First-principles data

Q: What does DFT-LDA give for RbNa2P in R3m?
A: The D(E) averaged from about 0.2 eV below to about 0.2 eV above EF is 0.235 states/eV per atom and the Fermi-surface average of vF is 1.288 10⁵ m/s.

Task: estimate the r2SCAN+D3(BJ) result for YbCl2 (ytterbium dichloride) in P-3m1.
Answer: electron band mass 0.68 mₑ